Simulation summary

Compound; Space group; Theory; Remark; ΔE_mix vs. I4/mmm Fe5Ir4 and I4/mmm Cr5Ir4 [meV/atom]
Ir4Fe2Cr3; Immm; DFT (r2SCAN); "not the ground state; doubtful: the cell and its end members may not have kept one structure"; -127.9